Calculated properties

At the B3LYP-D4/C-PCM level, the 1st TS of Mo-O scission in MoO3 wet etching (etchant HBr, water solvent, cluster model MoO2(OH)-OMoO2OH) (3 further explicit waters, etchant at 1 mol/L, its parts already together, a path on which the metal first binds the new group; at this point: Mo-Br forms) shows a Mo-O distance (bond to the leaving group) of 1.894 Å, a magnitude of the imaginary frequency of 122 cm-1, a Mo-Br distance (forming bond) of 3.245 Å and an angle between the forming bond and the bond to the leaving group of 80 degrees.
At the ωB97X-D3(BJ) level, the homogeneous gas-phase protolytic reaction between MoO2F2 and HCOOH producing MoO2(HCOO)F and HF shows a Mo-O distance (new bond in the first product) of 2.14 Å, a Mo-O Mayer bond order (new bond in the first product) of 0.97, a Hirshfeld charge on the Mo in the first product of 1.02 e, a H-F distance (new bond in the second product) of 0.93 Å and a H-F Mayer bond order (new bond in the second product) of 0.97.
At the B3LYP-D4/C-PCM level, the third transition state in the aqueous cleavage of the Mo-O bond of MoO2(OH)-OMoO2OH (a cluster model of MoO3) by HO2⁻ (keeping its O-O bond) (3 further explicit waters, etchant at 1 mol/L, a path on which the metal first binds the new group; at this point: Mo-O breaks) (remark: the vibrations don't confirm a saddle) shows a Mo-O distance (bond to the leaving group) of 2.699 Å and a magnitude of the imaginary frequency of 22 cm-1.
According to ωB97X-D3(BJ), the transition state of the gas-phase oxygen transfer MoO2Cl2 + CO → MoOCl2 + CO2 (along the singlet reaction coordinate) has a Mo-O distance (breaking bond) of 1.80 Å, a Mo-O Mayer bond order (breaking bond) of 1.28, a C-O distance (forming bond) of 1.67 Å and a C-O Mayer bond order (forming bond) of 0.44.
At the B3LYP-D4/C-PCM level, the second TS of Cl⁻-induced Mo–O bond scission in aqueous MoO2(OH)-OMoO2OH (a molecular model of MoO3) (3 further explicit waters, etchant at 1 mol/L, a path on which the metal first binds the new group; at this point: Mo-O breaks) (remark: the vibrations don't confirm a saddle) shows a Mo-O distance (bond to the leaving group) of 3.107 Å and a magnitude of the imaginary frequency of 18 cm-1.
At the ωB97X-D3(BJ) level, gaseous MoO2H2 (name: dihydridodioxomolybdenum) shows a Mo-O distance (center to ligand) of 1.659 Å, a Mo-H distance (center to ligand) of 1.716 Å, a H-Mo-H angle of 119 degrees, a H-Mo-O angle of 107 degrees and a O-Mo-O angle of 109 degrees.
At the ωB97X-D3(BJ) level, gaseous Mo(O)EtCl (name: chloro(ethyl)oxomolybdenum) (remark: a ground state's spin is unsure) shows a Mo-O distance of 1.641 Å, a Mo-C distance (center to ligand) of 2.105 Å, a Mo-Cl distance of 2.275 Å, a C-Mo-Cl angle of 114 degrees, a C-Mo-O angle of 108 degrees and a Cl-Mo-O angle of 124 degrees.
At the ωB97X-D3(BJ) level, gaseous Mo(acac)2 (name: bis(acetylacetonato)molybdenum) shows a Mo-O distance (center to ligand) of 2.090 Å, a smallest O-Mo-O angle of 87 degrees and a largest O-Mo-O angle of 180 degrees.
At the ωB97X-D3(BJ) level, gaseous MoOCl(NEt2)⁺ (doublet, cation of: chloro(diethylamido)oxomolybdenum) shows a Mo-O distance of 1.632 Å, a Mo-Cl distance of 2.218 Å, a Mo-N distance of 1.855 Å, a Cl-Mo-N angle of 123 degrees, a Cl-Mo-O angle of 119 degrees and a N-Mo-O angle of 114 degrees.
According to ωB97X-D3(BJ), the homogeneous gas-phase protolytic reaction between MoOF4 and HCOOH producing MoO(HCOO)F3 and HF has a Mo-O distance (new bond in the first product) of 2.01 Å, a Mo-O Mayer bond order (new bond in the first product) of 1.06, a Hirshfeld charge on the Mo in the first product of 1.08 e, a H-F distance (new bond in the second product) of 0.93 Å and a H-F Mayer bond order (new bond in the second product) of 0.97.
At the B3LYP-D4/C-PCM level, the TS2 structure on the Mo–O cleavage pathway of MoO2(OH)-OMoO2OH (a molecular model of MoO3) reacting with HF in water (3 further explicit waters, etchant at 1 mol/L, a path on which the metal first binds the new group; at this point: Mo-O breaks) shows a Mo-O distance (bond to the leaving group) of 3.026 Å and a magnitude of the imaginary frequency of 38 cm-1.
At the ωB97X-D3(BJ) level, gaseous MoOClBr (name: bromochlorooxomolybdenum) shows a Mo-O distance of 1.638 Å, a Mo-Cl distance of 2.268 Å, a Mo-Br distance of 2.409 Å, a Br-Mo-Cl angle of 120 degrees, a Br-Mo-O angle of 119 degrees and a Cl-Mo-O angle of 121 degrees.